DFT results

[harmonic transition-state theory on rev-vdW-DF2] reaction Co(iPr-dad)2* → Co(iPr-dad)* + iPr-dad* on Co/Si-terminated CoSi(100) precovered with 2.6 CH3 per nm², 1.56 nm² cell, iPr-dad: 1,4-diisopropyl-1,4-diazabutadiene (remark: this method missed its lab check on clean surfaces' barriers; any barrier to entering the layer is left out; no saddle, and the path may rise further; may be too fast, as any rise to the separated fragments isn't counted): log10 of the reaction probability per collision from the gas (300 °C, if the layer doesn't block it) = -9.6
[optB88-vdW//rev-vdW-DF2] reaction ScCp2Cl(g) + 10 SiHCl3(g) → ScSi(s) + 6 SiCl4(g) + 3 SiCl2(g) + 5 C2H2(g) + 9/2 H2(g) + HCl(g) (remark: this method missed its lab check, putting depositions too far uphill): electronic reaction energy = 17.51 eV, reaction free energy with each gas at 1 bar (200 °C) = 11.08 eV, reaction free energy with each gas at 1 bar (300 °C) = 9.90 eV, reaction free energy with each gas at 1 bar (400 °C) = 8.72 eV